Calculated properties

α-cristobalite SiO2(101) surface with 4.9 single silanol groups/nm², reaction Zn-O-H* + SiH3(NiPr2) → Zn-O-SiH3* + HNiPr2 (next cycle's ligand exchange; following O-H* + ZnMe2 → O-ZnMe* + CH4 and then O-ZnMe* + H2O → O-Zn(OH)* + CH4; the grafted Zn is bonded to one O and one OH of the surface), A_cell = 1.63 nm²; r²SCAN+rVV10 (remark: the reference surface relaxed to a lower form); highest occupied orbital energy E_HOMO of the unreacted slab (vacuum level at zero): -7.32 eV; slab ε_LUMO referenced to the vacuum level (before reaction): -1.64 eV; highest occupied level of the slab relative to the vacuum level after the reaction and removal of any gaseous product: -7.35 eV; vacuum-referenced LUMO level of the slab after the step and desorption of any gaseous product: -1.67 eV
H-terminated Si(100)-(2×1) with one H per dimer atom, reaction Si-H* + AlMe2Cl → Si-Me* + AlHMeCl (ligand's swap with surface hydrogen), A_cell = 1.18 nm²; r²SCAN+rVV10 (remark: its k-points omit Γ, so the gap may be too wide); highest occupied orbital energy E_HOMO of the unreacted slab (vacuum level at zero): -5.25 eV; slab ε_LUMO referenced to the vacuum level (before reaction): -3.56 eV; highest occupied level of the slab relative to the vacuum level after the reaction and removal of any gaseous product: -5.09 eV